When Cr3Rh4Ir in I4/mmm is calculated with r2SCAN + spin-orbit coupling, the magnetocrystalline anisotropy energy per unit volume is -4.19 MJ/m³ and the magnetic anisotropy energy (MAE) is -0.95 meV per magnetic atom.